With r2SCAN+U+rVV10 shifted to the HSE06 gap, we obtain for K3Mn2SnBr9 (space group P-3m1, #164) a direct absorption onset at α = 1 μm⁻¹ of 3.45 eV, a calculated absorption onset relative to the band gap of 0.43 eV, a direct absorption onset at α = 10 μm⁻¹ of 3.57 eV, a direct absorption coefficient at 589 nm of 0.00 per μm and an ideal PCE at 0.5 μm absorber thickness (direct transitions only) of 1.2 %.